Computed values

1. Si0.83Ba0.17Ox glass: r2SCAN+rVV10 (remark: a learned potential made the glass) average Born dynamical charge of barium 2.56 e, average Born dynamical charge of oxygen -1.68 e, average Born dynamical charge of silicon 3.19 e
2. Se0.6Ga0.28Sb0.12 glass: r2SCAN+rVV10 (remark: a learned potential made the glass) average Born dynamical charge of gallium 2.50 e, average Born dynamical charge of antimony 3.07 e, average Born dynamical charge of selenium -1.79 e
3. N0.53Si0.42O0.05 glass (2.909 g/cm3): r2SCAN+rVV10 (remark: a learned potential made the glass) average Born dynamical charge of nitrogen -2.43 e, average Born dynamical charge of oxygen -2.02 e, average Born dynamical charge of silicon 3.29 e
4. tin indium zinc oxide glass (In/(Sn+In+Zn) = 0.26, Zn/(Sn+In+Zn) = 0.12): r2SCAN+rVV10 (remark: a learned potential made the glass) average Born dynamical charge of indium 3.38 e, average Born dynamical charge of oxygen -2.09 e, average Born dynamical charge of tin 4.04 e, average Born dynamical charge of zinc 2.22 e
5. Ta0.44Hf0.32Y0.24Ox glass: r2SCAN+rVV10 (remark: a learned potential made the glass) average Born dynamical charge of hafnium 5.15 e, average Born dynamical charge of oxygen -2.47 e, average Born dynamical charge of tantalum 5.82 e, average Born dynamical charge of yttrium 4.06 e
6. Si0.5La0.33B0.17Ox glass: r2SCAN+rVV10 (remark: a learned potential made the glass) average Born dynamical charge of boron 2.24 e, average Born dynamical charge of lanthanum 3.99 e, average Born dynamical charge of oxygen -1.89 e, average Born dynamical charge of silicon 3.24 e
7. silicon-nitrogen glass (45 at.% Si and 55 at.% N, 3.076 g/cm3): r2SCAN+rVV10 (remark: a learned potential made the glass) average Born dynamical charge of nitrogen -2.59 e, average Born dynamical charge of silicon 3.16 e
8. zirconium hafnium lanthanum oxynitride glass (Zr0.5Hf0.3La0.2O1.502N0.265): r2SCAN+rVV10 (remark: a learned potential made the glass) average Born dynamical charge of hafnium 4.91 e, average Born dynamical charge of lanthanum 4.34 e, average Born dynamical charge of nitrogen -3.23 e, average Born dynamical charge of oxygen -2.65 e, average Born dynamical charge of zirconium 5.02 e
9. amorphous Hf49Ti23Zr16Sc12 oxide: r2SCAN+rVV10 (remark: a learned potential made the glass) average Born dynamical charge of hafnium 5.10 e, average Born dynamical charge of oxygen -2.52 e, average Born dynamical charge of scandium 3.94 e, average Born dynamical charge of titanium 4.78 e, average Born dynamical charge of zirconium 5.19 e
10. B0.58Si0.24Y0.18Ox glass: r2SCAN+rVV10 (remark: a learned potential made the glass) average Born dynamical charge of boron 2.27 e, average Born dynamical charge of oxygen -1.71 e, average Born dynamical charge of silicon 3.30 e, average Born dynamical charge of yttrium 3.65 e
11. Hf0.56Al0.2Zr0.17Nb0.07Ox glass: r2SCAN+rVV10 (remark: a learned potential made the glass) average Born dynamical charge of aluminum 3.04 e, average Born dynamical charge of hafnium 4.96 e, average Born dynamical charge of niobium 5.54 e, average Born dynamical charge of oxygen -2.39 e, average Born dynamical charge of zirconium 5.05 e
12. a-Hf22.2Si6.9Zr5.5O57.5N7.8: r2SCAN+rVV10 (remark: a learned potential made the glass) average Born dynamical charge of hafnium 4.88 e, average Born dynamical charge of nitrogen -2.92 e, average Born dynamical charge of oxygen -2.39 e, average Born dynamical charge of silicon 3.58 e, average Born dynamical charge of zirconium 4.92 e
13. Hf0.7Ta0.12Zr0.1La0.08Ox glass: r2SCAN+rVV10 (remark: a learned potential made the glass) average Born dynamical charge of hafnium 5.02 e, average Born dynamical charge of lanthanum 4.38 e, average Born dynamical charge of oxygen -2.51 e, average Born dynamical charge of tantalum 5.78 e, average Born dynamical charge of zirconium 5.07 e
14. amorphous Hf89La11 oxynitride with 5% N: r2SCAN+rVV10 (remark: a learned potential made the glass) average Born dynamical charge of hafnium 4.93 e, average Born dynamical charge of lanthanum 4.33 e, average Born dynamical charge of nitrogen -3.05 e, average Born dynamical charge of oxygen -2.53 e
15. In0.47Zn0.3Zr0.23Ox glass: r2SCAN+rVV10 (remark: a learned potential made the glass) average Born dynamical charge of indium 3.29 e, average Born dynamical charge of oxygen -2.27 e, average Born dynamical charge of zinc 2.16 e, average Born dynamical charge of zirconium 4.94 e
16. amorphous In71Zn29 oxide: r2SCAN+rVV10 (remark: a learned potential made the glass) average Born dynamical charge of indium 3.24 e, average Born dynamical charge of oxygen -2.15 e, average Born dynamical charge of zinc 2.14 e